Computed values

At the r2SCAN ΔSCF on r2SCAN+rVV10 geometries level, an O atom (in ClMoO2; bonded to Mo; one of 2 alike) of the adsorbed product of the step Si-H* + MoO2Cl2 → Si-MoO2Cl* + HCl on hydrogen-passivated Si(111) surface with one H per outermost Si atom (surface coverage 0.87 nm⁻²) (remark: not checked against measurements; the product may have lower forms) shows an initial-state contribution to the oxygen 1s chemical shift from oxygen bonded to molybdenum in MoO2Cl2 vapour of -0.75 eV.
At the PBEsol ΔSCF on HSE06 geometries level, an O atom (bonded to 2 Si at 1.61 to 1.64 Å with an angle of 161°; 3.1 Å from the defect's centre; 0.7 Å into the amorphous SiO2 from the interface) at a Si dangling bond (backed by three Si, a centre of the Pb family) (charge 0; spin moment 1 μB; 0.8 Å into the Si from the interface) in a stack of nitrided SiO2 on Si(110) (remark: atoms' shifts narrowly missed their lab check; one small model of the interface) shows an initial-state contribution to the O 1s core-level shift relative to the mean line position inside defect-free amorphous SiO2 of 0.07 eV and a final-state contribution to the O 1s core-level shift relative to the mean line inside defect-free amorphous SiO2 of -0.98 eV.
At the r2SCAN ΔSCF on r2SCAN+rVV10 geometries level, an O atom (bonded to H and O, and to Si of the surface; donating an H bond to O) of intact adsorbed H2O2 on SiO2 (amorphous, dried, strained and exposed Si, free OH: 1.4/nm²) (surface coverage 0.69 nm⁻²) (remark: its lab check passed, but had no case like this; one small patch, and a learned potential made the glass; the surface is metastable, as it has a lower form) shows an initial-state term of ΔE_B(O 1s) relative to the substrate line of 3.40 eV.
According to r2SCAN ΔSCF, Ir on the Zn site (Ir_Zn) in B4 ZnO (charge +3, atom: O with 1 Ir at 1.88 Å and 3 Zn at 2.11 to 2.18 Å, 1.9 Å from the defect) (remark: such values missed their lab check) has an O 1s BE shift due to initial-state effects, relative to the perfect lattice of 3.12 eV.